First-principles data

r²SCAN+rVV10 gives a C atom (bonded to H and 2 C, and to Mo of the surface; one of 2 alike) of intact adsorbed CoCp2 on bare Mo(110) (coverage 0.89 per nm²) (remark: partly dissociated, with a bond stretched by over 18%) a bond length d(C-H) of 1.10 Å, a min. C-C bond distance of 1.48 Å, a largest bonded C–C distance of 1.52 Å, a bond length between adsorbate C and surface Mo of 2.16 Å and a height above the topmost non-hydrogen atom of the adsorbate-free surface of 2.1 Å.
r²SCAN+rVV10 gives a C atom (bonded to 3 H and Si; C-Si 1.85 Å) of intact adsorbed SiMe2(NMe2)2 on bare β-Ga2O3(010) (coverage 0.73 per nm²) (remark: the surface is metastable, as it has a lower form; at best metastable, as a reacted form is lower) a bond length d(C-H) of 1.09 Å and a height above the topmost non-hydrogen atom of the adsorbate-free surface of 2.8 Å.
r²SCAN+rVV10 gives a C atom (bonded to 3 H and Si; one of 3 alike) of intact adsorbed SiMe3(NMe2) on adsorbate-free 4H-SiC(11-20) surface (θ = 0.93 nm⁻²) (remark: at best metastable, as a reacted form is lower) a bond length d(C-H) of 1.09 Å, a bond length d(C-Si) of 1.87 Å and a height above the topmost non-hydrogen atom of the adsorbate-free surface of 3.1 Å.
r²SCAN+rVV10 predicts that a C atom (in C10H9Ru; bonded to H, 2 C and Ru; one of 9 alike) of the adsorbed product of the step RuCp2 → C10H9Ru* + H* (RuCp2 dissociates at a C-H bond of a ring) on Pt(111)-(2×2) with 0.25 ML of O in fcc sites (θ = 0.94 nm⁻²) (remark: the program warned about the relaxation's electronic state; the product may have lower forms) has a bond length d(C-H) of 1.08 Å, a min. C-C bond distance of 1.41 Å, a largest bonded C–C distance of 1.43 Å, a bond length d(C-Ru) of 2.22 Å and a height above the topmost non-hydrogen atom of the adsorbate-free surface of 3.1 Å.
r²SCAN+rVV10 gives a C atom (in C3H7O; bonded to H, O and 2 C) of reacted AlMe2(OiPr) (split into Al (on N), 2 × CH3 (on Si) and C3H7O (on Si)) on clean β-Si3N4(0001) slab (θ = 0.67 nm⁻²) (remark: the surface is metastable, as it has a lower form; other products may be lower) a bond length d(C-H) of 1.10 Å, a bond length d(C-O) of 1.44 Å, a min. C-C bond distance of 1.51 Å, a largest bonded C–C distance of 1.52 Å and a height above the topmost non-hydrogen atom of the adsorbate-free surface of 2.4 Å.
r²SCAN+rVV10 gives a C atom (bonded to H and 2 C; one of 3 alike) of intact adsorbed HfCp(NMe2)3 on hydroxylated monoclinic ZrO2(-111), with 4.5 bridging OH per nm² (coverage 0.75 per nm²) (remark: partly dissociated, with a bond stretched by over 18%; at best metastable, as a reacted form is lower; a bond of the surface opens) a bond length d(C-H) of 1.08 Å, a min. C-C bond distance of 1.40 Å, a largest bonded C–C distance of 1.42 Å and a height above the topmost non-hydrogen atom of the adsorbate-free surface of 2.5 Å.
r²SCAN+rVV10 predicts that a C atom (bonded to H, 2 C and Mo, and to Co of the surface) of intact adsorbed Mo(C6H6)2 on bare Co(0001) (coverage 1.19 per nm²) (remark: partly dissociated, with a bond stretched by over 18%) has a bond length d(C-H) of 1.09 Å, a min. C-C bond distance of 1.45 Å, a largest bonded C–C distance of 1.50 Å, a bond length d(C-Mo) of 2.34 Å, a bond length between adsorbate C and surface Co of 2.22 Å and a height above the topmost non-hydrogen atom of the adsorbate-free surface of 2.5 Å.
r²SCAN+rVV10 gives a C atom (in a molecule with no bond to the surface; bonded to H, C and 2 Co) of intact adsorbed dicobalt hexacarbonyl tert-butylacetylene on hydroxylated α-Al2O3(0001), with 15.3 bridging OH per nm² (coverage 0.73 per nm²) a bond length d(C-H) of 1.09 Å, an internuclear distance of the carbon-carbon bond of 1.34 Å, a bond length d(C-Co) of 1.95 Å and a height above the topmost non-hydrogen atom of the adsorbate-free surface of 2.7 Å.
r²SCAN+rVV10 predicts that a C atom (bonded to 3 H and N; one of 2 alike) of intact adsorbed SiMe3(NMe2) on clean (10-10)-oriented GaN surface (θ = 1.01 nm⁻²) (remark: at best metastable, as a reacted form is lower) has a bond length d(C-H) of 1.09 Å, a bond length d(C-N) of 1.49 Å and a height above the topmost non-hydrogen atom of the adsorbate-free surface of 2.4 Å.
r²SCAN+rVV10 predicts that a C atom (bonded to H and 2 C, and to Hf of the surface; one of 2 alike) of intact adsorbed Ru(EtCp)2 on pristine monoclinic HfO2(001) (θ = 0.95 nm⁻²) (remark: the surface is metastable, as it has a lower form; partly dissociated, with a bond stretched by over 18%; a bond of the surface opens) has a bond length d(C-H) of 1.08 Å, an internuclear distance of the carbon-carbon bond of 1.40 Å, a bond length between adsorbate C and surface Hf of 2.78 Å and a height above the topmost non-hydrogen atom of the adsorbate-free surface of 2.1 Å.
r²SCAN+rVV10 gives a C atom (bonded to H, N and C; one of 2 alike) of intact adsorbed pyridine on clean (101)-oriented anatase-type TiO2 surface (θ = 0.86 nm⁻²) a bond length d(C-H) of 1.08 Å, a bond length d(C-N) of 1.34 Å, an internuclear distance of the carbon-carbon bond of 1.39 Å and a height above the topmost non-hydrogen atom of the adsorbate-free surface of 2.0 Å.
r²SCAN+rVV10 gives a C atom (bonded to 3 H and Al; one of 2 alike) of intact adsorbed AlMe2Cl on clean Si0.5Ge0.5(100)-p(2×2) with buckled dimers (θ = 0.82 nm⁻²) (remark: one random arrangement of the alloy; at best metastable, as a reacted form is lower) a bond length d(C-H) of 1.09 Å, a bond length d(C-Al) of 1.95 Å and a height above the topmost non-hydrogen atom of the adsorbate-free surface of 3.4 Å.